clean (10-10)-oriented AlN surface, C atom (in C4F3; bonded to F and C, and to Al of the surface) of reacted hexafluorobutadiene (split into 3 × F (on Al) and C4F3 (on Al and N)), coverage = 1.08/nm2; r2SCAN+rVV10 (remark: other products may be lower); r(C-F) 1.34 Å; interatomic distance between bonded C atoms 1.36 Å; carbon–aluminum bond distance to the surface 2.00 Å; vertical position with respect to the top non-H surface atom prior to adsorption 2.0 Å